Simulation summary

r²SCAN+rVV10 predicts that monoclinic Sr2CoI6 [C2/m] has a mean distance between the strontium site and the 6 closest atoms of 3.367 angstrom. DFT (PBEsol) predicts that Sc2Pt3Zn [P-3m1] has a lowest Γ-point phonon frequency excluding acoustic modes (imaginary reported as negative) of 52.19 cm⁻¹.